Sc4Au3In in R-3m, at 3 GPa by LDA+SOC -> density of states within about 0.2 eV of the Fermi energy 0.834 states/eV per atom